Simulation summary

PdPt in P4/nmm, no. 129, 2 + 2 superlattice
functional: PBEsol
mean atomic volume: 14.7 Å^3/atom